Calculated properties

We ran r²SCAN+rVV10 on Br7FPu3 (space group Cm, monoclinic) and found that its total magnetic moment per atom is 0.00 Bohr magnetons per atom.

When the (001) face of BiGaNi2Zr2 (space group I-42d, tetragonal) (half a plane of Ni termination above Zr, from the bulk band edges) is calculated with hybrid DFT (HSE06), the CBM depth below vacuum is 3.78 eV.

We ran DFT (r2SCAN) on the (010) surface of MnCoB3 (space group Cmcm) (ending in Co over B) and found that its vertical relaxation of surface cobalt (negative towards the centre of the slab) is -0.06 Å.

We ran DFT (r2SCAN) on the (10-11) face of B12BrCs3H12 (space group R-3m, rhombohedral) (half a plane of Cs2Br termination above H, from the bulk band edges) and found that its CBM depth below vacuum is 0.24 eV.

We ran r²SCAN with HSE06 band edges on an O-on-P substitution (OP) in chalcopyrite In0.5Ga0.5P (space group I-42d, tetragonal) (remark: further charges may be stable) and found that its PL FWHM (300 K, hole capture, initial charge -1) is 0.32 eV.

We ran r²SCAN+rVV10 on the (001) surface of AgCd2InSe4 (space group I-42m) (ending in half a plane of Cd over 2 Se, from the bulk band edges) and found that its CBM depth below vacuum is 4.80 eV.

When a random solid solution of Pd2Si0.476As0.524 (space group P-62m, hexagonal) is calculated with DFT (r2SCAN), the heat of formation is -0.52 eV per atom.

When a N-on-Se substitution (NSe) in ordered Mg0.5Cd0.5Te0.5Se0.5 (space group R3m, rhombohedral) (under the most favorable growth conditions for the defect) is calculated with r²SCAN+rVV10 with HSE06 band edges, the defect formation energy E^f for a mid-gap Fermi level is 1.57 eV.

When the F–Ge complex (FN–GeGa) in hexagonal GaN is calculated with hybrid DFT (HSE06), the μ_spin(q = +3) is 0 μB and the μ_spin(q = +1) is 0 μB.

When the (001) face of B4Mg (space group Pnma, orthorhombic) (2 B termination above MgB2, from the bulk band edges) is calculated with hybrid DFT (HSE06), the CBM depth below vacuum is 3.62 eV.

When a Ta interstitial (Ta_i) in orthorhombic BiO4Ta is calculated with r²SCAN with HSE06 band edges (remark: further charges may be stable), the (+5/+1) thermodynamic transition level above the valence band edge is 3.03 eV and the (+5/+1) thermodynamic transition level below the conduction band edge is 1.42 eV.

We ran DFT (r2SCAN) on K_i diffusion in wurtzite OZn (+1 charge state) and found that its migration energy barrier Em parallel to the (0 0 1) plane is 0.37 eV and its upper bound to the energy barrier for migration in three dimensions is 0.88 eV.

We ran DFT (r2SCAN) on the (102) surface of MgZnO2 (space group I-42d) (ending in MgZnO2 over MgZnO2) and found that its vertical relaxation of surface oxygen (negative towards the centre of the slab) is -0.02 Å, its vertical relaxation of surface magnesium (negative towards the centre of the slab) is -0.13 Å and its vertical relaxation of surface zinc (negative towards the centre of the slab) is -0.24 Å.

We ran hybrid DFT (HSE06) on the F–Sr complex (FO–SrLa) in hexagonal La2O3 (space group P-3m1, trigonal) (remark: the host may rearrange around Sr_La(+1)) and found that its Eb (energy released on pairing) for Fermi level at the host's own trapped hole's level is -0.02 eV.

When Ge3Se2Te (space group Cmc2_1, orthorhombic) is calculated with r²SCAN+rVV10, the ionization potential (IP) of the isolated layer is 5.26 eV, the χ (monolayer) is 3.65 eV, the layer height h from lowest to highest nucleus is 2.20 Å, the interlayer spacing in the crystal is 5.52 Å and the closest interlayer contact distance is 3.71 Å.

We ran DFT (r2SCAN) on the (101) face of CaCo2Ge2 (space group I4/mmm, tetragonal) (half a plane of Ca termination above Co) and found that its E_vac − EF is 3.25 eV.